{"formula": "BaRhCoSnSi", "sg": "Imm2", "xc": "vdW-DF2", "ΔHf [eV atom⁻¹]": -0.47}
{"formula": "CdCu₂O₃", "sg": "Cmmm", "xc": "DFT (r2SCAN)", "remark": "doubtful: it includes the strain energy of another functional's geometry", "ΔHf [eV atom⁻¹]": -0.75}
{"formula": "Cu₃Ga₄PdY₂", "sg": "P4̄m2", "xc": "DFT (r2SCAN)", "ΔHf [eV atom⁻¹]": -0.58}
{"formula": "ZrPt5Ag2", "sg": "I4/mmm", "xc": "OFR2", "ΔHf [eV atom⁻¹]": -0.53}
{"formula": "Li2BaGeS3Se", "sg": "Cm", "xc": "PET-OMat-S (machine-learned potential)", "ΔHf [eV atom⁻¹]": -1.24}
{"formula": "AlMo₄Ru₅", "sg": "P4/mmm", "xc": "DFT (r2SCAN)", "ΔHf [eV atom⁻¹]": -0.08}
{"formula": "CrHf₂", "sg": "C2/m", "xc": "PET-OMat-S (machine-learned potential)", "ΔHf [eV atom⁻¹]": 0.11}
{"formula": "LiLuNiGe", "sg": "F-43m", "xc": "MACE-MPA-0 (machine-learned potential)", "ΔHf [eV atom⁻¹]": -0.57}
{"formula": "SnTe3", "sg": "P4/nmm", "xc": "DFT (LDA)", "remark": "doubtful: it includes the strain energy of another functional's geometry", "ΔHf [eV atom⁻¹]": -0.11}
{"formula": "ordered GaSe₀.₇₅S₀.₂₅", "sg": "Cm", "case": "ordering with Cm symmetry, 50% of pairs unlike", "xc": "PET-OMat-S+D3(BJ) (machine-learned potential)", "ΔHf [eV atom⁻¹]": -0.60}
{"formula": "NiPt₂Y", "sg": "P4/mmm", "xc": "PET-OMat-S (machine-learned potential)", "ΔHf [eV atom⁻¹]": -0.79}
{"formula": "CdMg₂S₄Zn", "sg": "P3m1", "case": "ordering with P3m1 symmetry, 30% of pairs unlike", "xc": "SCAN+rVV10", "remark": "doubtful: it includes the strain energy of another functional's geometry", "ΔHf [eV atom⁻¹]": -1.27}
{"formula": "AlTaTi", "sg": "P6₃/mmc", "xc": "DFT (r2SCAN)", "ΔHf [eV atom⁻¹]": -0.35}
{"formula": "ordered HfBr₂.₅Cl₀.₅", "sg": "Amm2", "xc": "r²SCAN+D3(BJ)", "ΔHf [eV atom⁻¹]": -1.76}
{"formula": "Cu3AsS4", "sg": "Pc", "xc": "DFT (r2SCAN)", "ΔHf [eV atom⁻¹]": -0.22, "measured": "Cu3AsS4 (phase not stated): formation enthalpy -172.2 kJ/mol (298 K, EMF)"}
{"formula": "ditungsten nitride", "sg": "P4₂/mnm", "xc": "AM05", "ΔHf [eV atom⁻¹]": -0.12, "measured": "W2N (face-centred cubic, Fm-3m): formation enthalpy -17.2 kcal/mol"}
{"formula": "B₂FeIrSc", "sg": "I4̄m2", "xc": "DFT (r2SCAN)", "ΔHf [eV atom⁻¹]": -0.61}
{"formula": "N₂TeZr₂", "sg": "Immm", "xc": "SCAN+rVV10", "remark": "doubtful: it includes the strain energy of another functional's geometry", "ΔHf [eV atom⁻¹]": -1.67}
{"formula": "As₂Po₂Se", "sg": "R3̄m", "xc": "PET-MAD-S 1.6+D3(BJ) (machine-learned potential)", "ΔHf [eV atom⁻¹]": 0.06}
{"formula": "Hf3Ti2O10", "sg": "R-3m", "xc": "hybrid DFT (HSE06)", "remark": "doubtful: it includes the strain energy of another functional's geometry", "ΔHf [eV atom⁻¹]": -3.36}
{"formula": "double perovskite BiCl₆Cs₂Cu", "xc": "MACE-MPA-0 (machine-learned potential)", "remark": "doubtful: it relaxed to a cell whose proportions differ from the given one's by over 8%", "ΔHf [eV atom⁻¹]": -1.44}
{"formula": "SrAuIn3", "sg": "I4mm", "xc": "DFT (r2SCAN)", "ΔHf [eV atom⁻¹]": -0.57}
{"formula": "Ni₇Ta", "sg": "P6̄m2", "xc": "AM05", "remark": "doubtful: it includes the strain energy of another functional's geometry", "ΔHf [eV atom⁻¹]": -0.16}
{"formula": "MnGe3S2Te2", "sg": "R-3m", "xc": "hybrid DFT (HSE06)", "remark": "doubtful: it includes the strain energy of another functional's geometry", "ΔHf [eV atom⁻¹]": -0.25}
{"formula": "PtTaF6", "sg": "C2/m", "xc": "DFT (LDA)", "remark": "doubtful: it includes the strain energy of another functional's geometry", "ΔHf [eV atom⁻¹]": -2.51}
{"formula": "Au₃CoIn₃Sn", "sg": "Pmm2", "case": "FM ordering", "xc": "DFT (PBEsol)", "ΔHf [eV atom⁻¹]": -0.10}
{"formula": "CdSSeZn", "sg": "P6₃mc", "xc": "DFT (r2SCAN)", "ΔHf [eV atom⁻¹]": -0.83}
{"formula": "Ge₂NiPdPt₂", "sg": "P4̄m2", "xc": "hybrid DFT (HSE06)", "remark": "doubtful: it includes the strain energy of another functional's geometry", "ΔHf [eV atom⁻¹]": -0.52}
{"formula": "Mo₂Se₇Sr₃", "sg": "I4/mmm", "xc": "GAM", "ΔHf [eV atom⁻¹]": -0.56}
{"formula": "Pd₃V", "sg": "P6₃/mmc", "xc": "DFT (LDA)", "ΔHf [eV atom⁻¹]": -0.27}
{"formula": "CuPd₂Sc₃", "sg": "P3̄m1", "xc": "MACE-MPA-0 (machine-learned potential)", "ΔHf [eV atom⁻¹]": -0.69}
{"formula": "Pd₃Sb₄Sr₂Zr", "sg": "P4̄m2", "xc": "DFT (PBEsol)", "ΔHf [eV atom⁻¹]": -0.80}